Simulation summary

Compound; System; Theory; Remark; Frozen-geometry removal energy E_rem of neutral O [eV]
chlorinated monoclinic HfO2(-111), with 2.3 terminal Cl and 6.9 bridging Cl per nm²; recoil ejection of O from the surface, kick 25° from the outward normal at a random open azimuth to the O atom, which has 3 O-Hf bonds to the surface and lies 2.20 Å below the highest atom, 1.31 nm² cell at 0 K; r²SCAN; not checked against measurements; 9.23